The reaction Ru(tmm)(CO)3 → Ru(tmm)(CO)2* + CO* (and then CO leaves to the gas; Ru(tmm)(CO)3 = tricarbonyl(trimethylenemethane)ruthenium) on Cu(100), with half a layer of Cl in fourfold hollows (c(2×2)) (1.01 nm² cell, gas at 10 Pa) was studied in transition-state theory on rev-vdW-DF2//r2SCAN+rVV10 (remark: this method missed its lab check on sticking probabilities; a higher saddle may lie on the way; an upper limit), where its log10 of the net turnover frequency in s⁻¹ at 150 °C, neglecting competing reactions equals -20.0, its log10 of the net turnover frequency in s⁻¹ at 250 °C, neglecting competing reactions equals -16.1, its log10 of the net turnover frequency in s⁻¹ at 350 °C, neglecting competing reactions equals -13.5 and its log10 of the net turnover frequency in s⁻¹ at 450 °C, neglecting competing reactions equals -11.6.
Within transition-state theory on ωB97M-V//r2SCAN+rVV10, the reaction O-H* + Ru(tmm)(CO)3 → O-Ru(CO)3(tmm·H)* (Ru(tmm)(CO)3 = tricarbonyl(trimethylenemethane)ruthenium) at a full inhibitor layer of phenol (bound by phenol + OH* → C6H5O* + H2O; 4.1 per nm²), less one molecule per cell, on amorphous SiO$_{2}$ surface bearing 4.1 OH groups per nm² (1.45 nm² surface unit cell, gas-phase pressure of 10 Pa) (remark: not checked against measurements; from a constrained structure, not a true saddle; one patch of a glass that a learned potential made; the product can fall back, so it assumes a further step that takes 1 s; the slab has a lower form; with estimated vibrations) is found to have a log10 of the net turnover frequency in s⁻¹ at 150 °C, neglecting competing reactions of -26.5, a log10 of the net turnover frequency in s⁻¹ at 250 °C, neglecting competing reactions of -24.2 and a log10 of the net turnover frequency in s⁻¹ at 350 °C, neglecting competing reactions of -22.6.
The reaction O-H* + Hf(NMe2)4 → O-Hf(NMe2)3* + HNMe2 (Hf(NMe2)4 = tetrakis(dimethylamido)hafnium) at a full inhibitor layer of butanoic acid (bound by nPrCOOH + OH* → C4H7O2* + H2O; 5.0 per nm²), less one molecule per cell, on amorphous HfO$_{2}$ surface bearing 6.7 OH groups per nm² (1.19 nm² surface unit cell, gas-phase pressure of 10 Pa) was studied in transition-state theory on HSE06-D3(BJ)//r2SCAN+rVV10 (remark: not checked against measurements; a surface atom is drawn up, over an unknown barrier; an unconfirmed saddle; one patch of a glass that a learned potential made; the top may be a constrained point on the way into the layer; with estimated vibrations), where its log10 of the net turnover frequency in s⁻¹ at 150 °C, neglecting competing reactions equals -12.6, its log10 of the net turnover frequency in s⁻¹ at 250 °C, neglecting competing reactions equals -11.4 and its log10 of the net turnover frequency in s⁻¹ at 350 °C, neglecting competing reactions equals -10.5.
Within transition-state theory on rev-vdW-DF2//r2SCAN+rVV10, the reaction O-H* + Hf(NMe2)4 → O-Hf(NMe2)3* + HNMe2 (Hf(NMe2)4 = tetrakis(dimethylamido)hafnium) at a full inhibitor layer of 3-hexyne (bound by hexyne + H* → C6H11*; 3.1 per nm²) on TiN(111) covered by a complete O layer continuing the N sublattice, with H on one third of the O atoms (1.62 nm² surface unit cell, gas-phase pressure of 10 Pa) (remark: not checked against measurements; from a constrained structure, not a true saddle; the final products' energy is unknown; with estimated vibrations) is found to have a log10 of the net turnover frequency in s⁻¹ at 150 °C, neglecting competing reactions of -70.7, a log10 of the net turnover frequency in s⁻¹ at 250 °C, neglecting competing reactions of -58.3 and a log10 of the net turnover frequency in s⁻¹ at 350 °C, neglecting competing reactions of -49.7.
The reaction MoF6 → MoF5* + F* on Ru (10$\bar{1}$0), bare (0.92 nm² surface unit cell, gas-phase pressure of 10 Pa) was studied in transition-state theory on rev-vdW-DF2//r2SCAN+rVV10 (remark: this method missed its lab check on sticking probabilities; its electronic state is in doubt; r2SCAN+rVV10's magnetism here may be an artefact), where its log10 of the net turnover frequency in s⁻¹ at 150 °C, neglecting competing reactions equals 4.2, its log10 of the net turnover frequency in s⁻¹ at 250 °C, neglecting competing reactions equals 4.2, its log10 of the net turnover frequency in s⁻¹ at 350 °C, neglecting competing reactions equals 4.1 and its log10 of the net turnover frequency in s⁻¹ at 450 °C, neglecting competing reactions equals 3.9.
Within transition-state theory on r2SCAN+rVV10, the reaction Hf(MeCp)2Me2 → Hf(MeCp)Me2* + MeCp* (Hf(MeCp)2Me2 = dimethylbis(methylcyclopentadienyl)hafnium) at a full inhibitor layer of acetic acid (bound by AcOH → C2H3O2* + ½ H2; 7.4 per nm²), less one molecule per cell, on W (110), bare (1.48 nm² surface unit cell, gas-phase pressure of 10 Pa) (remark: not checked against measurements; a surface atom is drawn up, over an unknown barrier; from a constrained structure, not a true saddle; its electronic state is in doubt; the final products' energy is unknown; the inhibitors move aside, over an unknown barrier; with estimated vibrations) is found to have a log10 of the net turnover frequency in s⁻¹ at 150 °C, neglecting competing reactions of -75.3, a log10 of the net turnover frequency in s⁻¹ at 250 °C, neglecting competing reactions of -61.5 and a log10 of the net turnover frequency in s⁻¹ at 350 °C, neglecting competing reactions of -52.1.